Computed values

DFT (r2SCAN) gives SrIr₂P₂ (P3₂21) a magnetic moment of 0.00 μB/atom.
DFT (r2SCAN) gives MgPt₅P (P4/mmm) a formation energy of -0.64 eV atom⁻¹.
hybrid DFT (HSE06) gives Fe₂OsAs₆ (Pnnm) a computed minimum direct energy gap of 1.52 eV.
DFT (r2SCAN) predicts that Ba₃La₂Al₂O₈(O₂) (I4/mmm) has a mass density of 6.20 g/cm³ and a cohesive energy (E_coh) of 6.03 eV atom⁻¹.
r²SCAN+rVV10 predicts that TlInAl2Te4 (I422) has a magnetic moment of 0.00 μB/atom.
DFT (r2SCAN) predicts that CuNi₃O₄ (Cmmm) has a magnetic moment of 0.12 μB/atom.
G0W0 with the Wannier-Mott model (from r²SCAN) predicts that wurtzite MgSe (P6₃mc) (remark: with the Wannier-Mott model standing in for that equation) has a computed optical gap E_opt from G_0W_0 plus the Bethe-Salpeter equation of 4.51 eV. In experiments on MgSe (zinc blende, F-43m), the band gap is 4.05 eV (300 K).
DFT (PBE) gives LiZnMn2Se4 (I-4) a formation energy of -0.60 eV atom⁻¹.